Calculated properties

LAK on r2SCAN geometries gives an O atom (bonded to 3 Ga; 3.80 Å from the defect) at interstitial H (charge -1; as a hydroxyl; nearest metals Ga at 2.2 Å, Zn at 2.4 Å, Zn at 2.5 Å, Ga at 2.5 Å and Zn at 2.6 Å) in amorphous 1:2:1 indium-gallium-zinc oxide (remark: such values missed their lab check; a learned potential made the glass; metals trap two of the electrons, and in HSE06 such forms are almost never as stable as charge +1; includes a lasting rearrangement of the glass) a ¹⁷O quadrupolar coupling constant C_Q of 5.79 MHz.
a mean-field microkinetic model on r2SCAN+rVV10//rev-vdW-DF2 (worse than guessing on published processes) gives ZrSi2 by thermal ALD from ZrCl4 (first pulse) and Si3H8 (second pulse) on the Si-terminated ZrSi2(021) surface (axes c < a < b) (doses: 10 Pa for 2 s then 100 Pa for 10 s, with 5 s purges) (remark: this model missed its lab check; some by-products' volatility is assumed; no growth of ZrSi2; that may be false, as this functional puts deposition too far uphill) a net Si atom uptake per ALD cycle at 400 °C of 0.019 atoms/nm² and a net Zr atom uptake per ALD cycle at 400 °C of 0.0094 atoms/nm².
DFT-HSE06 gives a tungsten substitutional on hafnium adjacent to a tin substitutional on hafnium in m-HfO2 (ground-state structure at each charge state q) (remark: not checked against measurements) a minimum principal component of the elastic dipole tensor, charge state +2, Fermi level at the valence band maximum (positive for expansion) of -12.0 eV, a middle principal elastic dipole moment at charge +2, Fermi level at VBM (sign convention: positive expands the crystal) of -6.1 eV and a maximum principal elastic dipole, charge +2, EF − E_VBM = 0 (positive for expansion) of 3.8 eV.
DFT-r2SCAN predicts that Ge on As's site at the Ga core of the perfect 60° dislocation in GaAs (F-43m) (Burgers vector 1/2⟨110⟩, line along ⟨110⟩, glide plane (111), core structure: glide set, with a 5/7 ring and a single period, one defect per 16.0 Å of line) (remark: this method missed its lab check in Si; includes the potential of a charged line, which depends on the cell) has an Eb to the dislocation (q = -1, Eb > 0 attractive) of 0.48 eV.
DFT-r2SCAN predicts that an O atom (bonded to 1 In, 1 Ga and 1 Zn; to 2 In, 1 Ga and 1 Zn without the defect; 2.83 Å from the defect) at an O vacancy (charge 0; the missing O was bonded to 1 In, 1 Ga and 1 Zn; nearest metals Zn at 1.5 Å, In at 1.6 Å, Ga at 2.6 Å, Ga at 3.3 Å and In at 3.7 Å) in amorphous phase of InGaZnO4 (3 K/ps quench) (remark: not checked against measurements; a learned potential made the glass; with the core hole its sign may differ) has an initial-state O 1s core-level binding energy shift relative to the O average in the defect-free film of -0.45 eV and an O 1s binding energy shift in the initial-state approximation, relative to the same atom without the defect of 0.06 eV.
rev-vdW-DF2 predicts that an ordered monolayer of the phosphonic acid C4H11O3P (R-PO(OH)2 → RPO3H* + H*, R = butyl, H* on a surface anion) on uncoated rutile-phase TiO2(110) (remark: not checked against measurements; sensitive to the slab's thickness; a small difference, which magnifies errors; at one density or more, protons moved, so the layer isn't quite the equation's product) has a differential reaction energy per molecule from 2.61 to 3.49 molecules/nm² (negative = favorable) of -1.8 eV.
DFT-r2SCAN predicts that interstitial O in non-crystalline Ga-Zn oxide of metal ratio Ga:Zn = 2:1 (at a site where it rests at charge 0 as a peroxide ion, with O bonded to Ga at 1.90 Å, and O bonded to Zn at 2.05 Å, Zn at 2.08 Å, Ga at 2.19 Å) (remark: a learned potential made the glass; not checked against measurements, and a related check on crystals missed; a single hole may be bound too weakly; one site in one model; includes a lasting rearrangement of the glass) has a (0/-1) level's depth below the conduction band minimum of 1.01 eV, a (-1/-2) level's depth below the conduction band minimum of 1.07 eV, a (0/-1) level relative to the valence band maximum of 0.93 eV and a (-1/-2) level relative to the valence band maximum of 0.86 eV.
LC-ωPBE + transition-state theory with a kT/h prefactor predicts that regular Si-O bonding site near the all-amorphous interface of Y2O3 on SiO2 (0.7 Å into the amorphous SiO2 from interface 1, total charge 0, reaction: among the atoms of Si-O + a free H atom, a step that breaks Y-O, Y-O and Si-O and forms Y-O, Y-O, Y-O and O-H) (remark: one path at one site in one model; a more direct path may be much lower; an end point may not be fully relaxed; may include a change elsewhere in the stack; not checked against measurements) has a log10 of the ZPE-corrected forward rate constant in s⁻¹ at 125 °C of -5.7, a log10 of the ZPE-corrected forward rate constant in s⁻¹ at 400 °C of 2.2, a base-10 logarithm of the reverse rate constant (s⁻¹) including zero-point energy at 125 °C of -9.5 and a base-10 logarithm of the reverse rate constant (s⁻¹) including zero-point energy at 400 °C of -0.1.
optB88-vdW//rev-vdW-DF2 predicts that the reaction Al(CH3CH(CH2)CH3)I* → AlI* + CH3CH(CH2)CH3* on Al-terminated D023-ZrAl3(110) (remark: this method puts whole depositions too far uphill) has a surface reaction energy ΔE, each adsorbate in its own cell of 0.43 eV.
binary-encounter-Bethe (BEB) theory on Hartree-Fock orbitals with an ωB97M-V threshold gives gaseous RuClBr (name: bromochlororuthenium) (remark: not checked against measurements) an electron-impact total ionization cross section (TICS) at 12 eV of 0.293 Å².
rev-vdW-DF2//r2SCAN+rVV10 predicts that the reaction O-Zr(C5H5)(NMe2)2* + OH → O-Zr(C5H5)(NMe2)(NMeCH2)* + H2O (hydrogen abstraction by a radical; following O-H* + ZrCp(NMe2)3 → O-Zr(C5H5)(NMe2)2* + HNMe2; the grafted Zr is bonded to one O of the surface) on α-cristobalite SiO2(101) with a single-silanol surface concentration of 4.9 × 10¹⁴ cm⁻² (1.63 nm² supercell) (remark: not checked against measurements) has a ΔE_rxn (separated reactants → separated products) of -1.45 eV.
r2SCAN on HSE06 geometries gives La on Al's site next to Zr on Al's site in alpha-Al2O3 (R-3c) (charge 0, spin 1/2, about C3 symmetry, nucleus: Al with 6 O at 1.83 to 2.00 Å, 2.89 Å from the atom with the most spin, mean of 3 alike) an e²qQ/h of ²⁷Al of 3.85 MHz and a spin-up minus spin-down electron count in the atom's Voronoi cell of 0.002 electrons.